stack of α-In2Se3 (fourfold side down), α-In2Se3 (fourfold side up) and α-In2Se3 (fourfold side down) (bottom to top) in AbBcA BcAaB AbBcA stacking, sites lettered from the bottom, anions in capitals / rev-vdW-DF2 (remark: not checked against measurements) / theoretical energy gap: 0.32 eV
Rh (Fm3̄m, no. 225), hop of a single Al impurity into an adjacent Rh vacancy, 2.69 Å jump with fractional vector 0, 0.5, 0.5 / RPBE (remark: not checked against measurements) / energy barrier E_b: 0.67 eV
a-Ta₂O₅ (4.7 OH/nm²), reaction OH* + aniline → NHPh* + H2O, 1.27 nm² cell, gas at 10 Pa / transition-state theory on optB88-vdW//r2SCAN+rVV10 (remark: r2SCAN+rVV10 missed its lab check on sticking probabilities; one patch of a glass that a learned potential made; the slab has a lower form) / log10 of the net rate per site in s⁻¹ at 150 °C, for this reaction in the absence of competing ones: -2.7 / log10 of the net rate per site in s⁻¹ at 250 °C, for this reaction in the absence of competing ones: 0.1 / log10 of the net rate per site in s⁻¹ at 350 °C, for this reaction in the absence of competing ones: 0.3 / log10 of the net rate per site in s⁻¹ at 450 °C, for this reaction in the absence of competing ones: 0.1
amorphous SiO2 with 4.1 F per nm², reaction F* + SiMe3(NMe2) → NMe2* + SiMe3F (SiMe3(NMe2) = (dimethylamino)trimethylsilane), 1.45 nm² cell, gas at 10 Pa / transition-state theory on ωB97M-V//r2SCAN+rVV10 (remark: r2SCAN+rVV10 missed its lab check on sticking probabilities; one patch of a glass that a learned potential made; the slab has a lower form; with estimated vibrations) / log10 of the net rate per site in s⁻¹ at 150 °C, for this reaction in the absence of competing ones: -9.3 / log10 of the net rate per site in s⁻¹ at 250 °C, for this reaction in the absence of competing ones: -8.2 / log10 of the net rate per site in s⁻¹ at 350 °C, for this reaction in the absence of competing ones: -7.4 / log10 of the net rate per site in s⁻¹ at 450 °C, for this reaction in the absence of competing ones: -6.8
SrTiO₃ (perovskite) with vacancy concentrations of 1/4 V_Ti and 2/4 V_O per formula unit, lowest arrangement found, stress-free / DFT-LDA (remark: not checked against measurements) / energy relative to 0.75 perovskite SrTiO3 + 0.25 rock-salt SrO: 639.3 meV per formula unit
Ru(chd) adsorbed on Ru(0001) precovered with 7.5 CO per nm², 1.59 nm² cell, chd: 1,3-cyclohexadiene / rev-vdW-DF2 (remark: this method missed its lab check on clean surfaces; the clean surface's cell may differ in width) / E_ads − E_ads(clean surface), positive if weaker: 0.18 eV
In/Ta co-doped tetragonal HfO₂ (P42/nmc) with 6.25% In and 6.25% Ta on the cation sites, stress-free, one quasi-random Hf28In2Ta2O64 cell / HSE06 hybrid DFT (remark: not checked against measurements; the tetragonal cell is distorted, and is tetragonal only on average) / smallest pseudocubic lattice constant: 5.069 Å / intermediate pseudocubic lattice constant: 5.089 Å / longest pseudocubic axis: 5.247 Å
a-HfO₂ (6.7 OH/nm²), surface Hf atom (bonded to 6 O, and to S of the adsorbate; 3.3 Å below the adsorbate-free surface's top heavy atom) beside intact adsorbed PhSH, coverage 0.84 per nm² / r2SCAN ΔSCF on r2SCAN+rVV10 geometries (remark: its lab check passed, but had no case like this; one small patch, and a learned potential made the glass; less sure for a transition metal in a compound) / Hf 4f7/2 core-level shift with respect to the substrate line: 0.24 eV / initial-state component of the Hf 4f7/2 binding energy shift with respect to the substrate line: 0.22 eV / final-state component of the Hf 4f7/2 CLS (referenced to the substrate line): 0.02 eV
gaseous [BCl2(NEt2)]2 / PBE0-D3(BJ) / dipole moment of the molecule, μ: 1.60 D / highest occupied molecular orbital (HOMO) energy: -8.05 eV / theoretical HOMO/LUMO gap, ΔE_H-L: 7.78 eV / ZPE correction to the electronic energy: 788.8 kJ/mol / standard molar entropy at 298 K: 564 J/(mol K) / ω of the strongest IR band (harmonic): 860 1/cm
In-Ga-Zn oxide (amorphous, 1:1:2 metal atomic ratio), O atom (neighbours Zn at 1.96 Å (which has 3 O), Zn at 2.07 Å (5 O), In at 2.11 Å (5 O), Zn at 2.16 Å (5 O), In at 2.63 Å (6 O); 2.66 Å from the defect) at interstitial H (charge -1; as H on metal; nearest metals Zn at 1.7 Å, Zn at 1.7 Å, Zn at 2.7 Å, In at 2.9 Å and Zn at 3.0 Å) / r2SCAN meta-GGA (remark: such values missed their lab check; a learned potential made the glass; usually not the lowest form at this charge) / C_Q(¹⁷O): -1.11 MHz / EFG asymmetry parameter η: 0.56
Si0.5Ge0.5(100)-(2×1), with one F on each dimer atom, etch step (*Ge)(*GeF)(*Si)SiF + HF(g) → (*Ge)(*Si)SiF2 + *GeHF (HF breaking the Si-Ge dimer bond), at a site where one Si atom starts bonded to F at 1.59, Si at 2.36, Ge at 2.39, Ge at 2.47 Å, 1.22 nm² cell / ωB97M-V//r2SCAN+rVV10 (remark: r2SCAN+rVV10 missed its lab check on barriers; one random arrangement of the alloy) / ΔE‡ relative to the adsorbed state: 1.40 eV / transition-state energy relative to the separated reactants: 0.94 eV / energy barrier for the back reaction: 2.80 eV
diffusion of subsurface H toward the Pd(111) surface, 1.7 H atoms/nm², from its most stable site 2.15 to 4.3 Å deep to that up to 2.15 Å deep, no tunneling / RPBE + harmonic transition-state theory on rescaled rev-vdW-DF2 geometries and vibrations / log10 of the rate coefficient in 1/s at 200 °C: 9.9 / log10 of the rate coefficient in 1/s at 300 °C: 10.3 / log10 of the rate coefficient in 1/s at 400 °C: 10.6